Calculated properties

When a free-standing (100) slab of monoclinic (P21/c) HfO<sub>2</sub> with 6 cation layers (27 Å² surface cell, 2 × (one O swapped for 2 F) on each of the top and bottom faces) is calculated with r2SCAN+rVV10 (remark: not checked against measurements), the ECN of cation layer 1 from each surface, averaged over the two sides is 6.8, the ECN of cation layer 2 from each surface, averaged over the two sides is 6.7 and the ECN of cation layer 3 from each surface, averaged over the two sides is 6.7.
We ran r2SCAN+rVV10 on a free-standing α-Al<sub>2</sub>O<sub>3</sub>(0001) slab (corundum, R-3c) with 8 cation layers (indices for (a, b, c) = (4.8, 4.8, 13.0) Å, 1 NH<sub>3</sub>(ads) per 20 Å² on each side) (remark: not checked against measurements) and found that its ECN of cation layer 1 from each surface, averaged over the two sides is 4.7, its ECN of cation layer 2 from each surface, averaged over the two sides is 5.9, its ECN of cation layer 3 from each surface, averaged over the two sides is 5.8 and its ECN of cation layer 4 from each surface, averaged over the two sides is 5.8.
We ran r2SCAN+rVV10 on an unsupported (110) nanosheet comprising 10 cationic layers of orthorhombic Pca21-ZrO<sub>2</sub> (bulk P ∥ c, clean slab) (remark: not checked against measurements) and found that its ECN of cation layer 1 from each surface, averaged over the two sides is 5.2, its ECN of cation layer 2 from each surface, averaged over the two sides is 6.6, its ECN of cation layer 3 from each surface, averaged over the two sides is 6.8, its ECN of cation layer 4 from each surface, averaged over the two sides is 6.8 and its ECN of cation layer 5 from each surface, averaged over the two sides is 6.8.
When a substrate-free Hf<sub>0.5</sub>Zr<sub>0.5</sub>O<sub>2</sub> film 6 cation layers thick, cut parallel to the (010) plane of the antipolar Pbca crystal (indices based on a 10.0 × 5.2 × 5.1 Å unit cell, layered Hf/Zr ordering, 2 adsorbed H<sub>2</sub>O per face, 51 Å² surface cell) is calculated with r2SCAN+rVV10 (remark: not checked against measurements; sensitive to the arrangement of H), the CN_eff (cation layer 1 from the higher-E<sub>vac</sub> side) is 6.2, the CN_eff (cation layer 2 from the higher-E<sub>vac</sub> side) is 6.9, the CN_eff (cation layer 3 from the higher-E<sub>vac</sub> side) is 6.9, the CN_eff (cation layer 4 from the higher-E<sub>vac</sub> side) is 6.8, the CN_eff (cation layer 5 from the higher-E<sub>vac</sub> side) is 6.8 and the CN_eff (cation layer 6 from the higher-E<sub>vac</sub> side) is 6.2.
We ran r2SCAN+rVV10 on a free-standing (101) film of 6 cation layers cut from rutile (P42/mnm) SnO2 (with 1 × (3 O replaced by 2 N) on each face per 27 Å² cell) (remark: not checked against measurements) and found that its ECN of cation layer 1 from each surface, averaged over the two sides is 4.3, its ECN of cation layer 2 from each surface, averaged over the two sides is 5.9 and its ECN of cation layer 3 from each surface, averaged over the two sides is 6.0.
When a freestanding (0001)-oriented film of wurtzite ZnO (P63mc, 3 cation layers thick) ((2×2) cell, F⁻(ads) on the + face, H⁺(ads) on the − face, 2 of each per 36 Å²) is calculated with r2SCAN+rVV10 (remark: not checked against measurements), the effective co-ordination number of cation layer 1, counting inwards from the face with positive bound polarisation charge is 4.3, the effective co-ordination number of cation layer 2, counting inwards from the face with positive bound polarisation charge is 4.0 and the effective co-ordination number of cation layer 3, counting inwards from the face with positive bound polarisation charge is 3.8.
We ran r2SCAN+rVV10 on the 6-cation-layer rutile (P42/mnm) GeO<sub>2</sub>(101) slab in vacuum (2×1 slab model with a 46 Å² cross section, 2 HCl added to each of its two faces) (remark: not checked against measurements) and found that its ECN of cation layer 1 from each surface, averaged over the two sides is 5.3, its ECN of cation layer 2 from each surface, averaged over the two sides is 6.0 and its ECN of cation layer 3 from each surface, averaged over the two sides is 6.0.